compound, space group, case, functional, calculated band gap [eV], experiment
monoclinic FeBi2SnO6(010) surface, "P21/c, #14", thickness t = 9.0 Å, HSE, 2.76, -
rhombohedral CaScBi2(11-20) surface, "R-3m, #166", thickness t = 12.7 Å, HSE, 0.00, -
tetragonal HfTiGe(001) surface, "I4/mmm, #139", thickness t = 22.1 Å, r2SCAN+SOC, 0.00, -
tetragonal BaGd2PdO5(101) surface, "P4/mbm, #127", thickness t = 4.4 Å, HSE, 2.42, -
orthorhombic LaAsS(010) surface, "Pnma, #62", thickness t = 9.8 Å, HSE, 0.00, -
trigonal chromium sulfide chloride, "P3m1, #156", -, GW (G₀W₀@r2SCAN), 2.72, -
rhombohedral Au6Cu7, "R-3m, #166", -, HSE, 0.00, -
orthorhombic CaCuO2, "Cmmm, #65", -, HSE, 0.00, CaCuO2 (P4/mmm): band gap 1.5 eV
tetragonal In4GaNAs4, "I-4, #82", -, HSE03, 0.22, -
TaCoCuAl, F-43m, "(110) surface, 10.5 Å film", r2SCAN+rVV10, 0.00, -
orthorhombic Pd6AgAl2, "Fmmm, #69", -, LDA (VWN), 0.00, -
tetragonal Ti2Au(001) surface, "I4/mmm, #139", thickness t = 22.3 Å, HSE, 0.00, -
tetragonal aluminium niobate(110) surface, "I41md, #109", thickness t = 9.1 Å, HSE, 4.22, -
orthorhombic copper indium telluride(100) surface, "Pmn21, #31", thickness t = 4.4 Å, GGA-PBEsol, 0.59, "bulk CuInTe2 (chalcopyrite, I-42d): band gap 0.95 eV (298 K)"
orthorhombic Sc2Se2Te, "Immm, #71", -, HSEsol, 1.41, -
monoclinic MgGaAs(100) surface, "C2, #5", thickness t = 3.7 Å, HSE12s, 0.17, -